PBEsol predicts that Cd₃ZnS₂Te₂ (Pm, #6) has a calculated band gap of 0.00 eV. GW (G₀W₀@PBE) gives ScBN2 (P3m1) a calculated band gap of 2.91 eV. HSE06@PBE gives Al₂Ga₂P₂AsSb (Cm, #8) (superlattice, 4/4 stacking) a calculated band gap of 1.24 eV. PBE+D3(BJ) predicts that Sn₂TeSSe₂ (Cm, #8) (superlattice, 1/1 stacking) has a calculated band gap of 0.00 eV. r²SCAN+rVV10 predicts that a sheet of molybdenum(IV) selenide (bilayer, 0° twist, Se atop Mo) has a calculated band gap of 1.21 eV. rev-vdW-DF2 predicts that WMoS₂Te₂ (P3m1, #156) has a calculated band gap of 0.49 eV. B3LYP gives SrCaNCl (R3m, #160) a calculated band gap of 3.66 eV. mBJ gives Al₂Ga₂P₃As (Pm, #6) (superlattice, 2/2 stacking) a calculated band gap of 2.15 eV. r2SCAN predicts that CdZn3Se2Te2 (P3m1) has a calculated band gap of 0.45 eV. TPSS gives CsCl-type caesium iodide a calculated band gap of 4.30 eV. Experiment gives it a band gap of 6.4 eV (B2 (CsCl type), at zero pressure). PBE predicts that TiSnSi2Ge4 (P2221) (2 + 2 superlattice) has a calculated band gap of 0.00 eV. LDA predicts that TiSnS₂TeSe (P3m1, #156) (superlattice, 1/1 stacking) has a calculated band gap of 0.00 eV. PBEsol gives MnCoSi (P6₃/mmc, #194) a calculated band gap of 0.00 eV. HSE06@PBE predicts that Zn₂STe (P4̄m2, #115) has a calculated band gap of 1.72 eV. In the lab, ZnS0.5Te0.5 (alloy) shows a band gap of 2.36 eV. LDA gives Sn2ZrRuO6 (R3m) a calculated band gap of 0.00 eV. rSCAN predicts that In₂AlGaP₄ (P4̄m2, #115) (superlattice, 1/1 stacking) has a calculated band gap of 1.80 eV. In the lab, Al0.25Ga0.25In0.5P (alloy, F-43m) shows a band gap of 2.25 eV (disordered alloy, at direct-indirect crossover composition).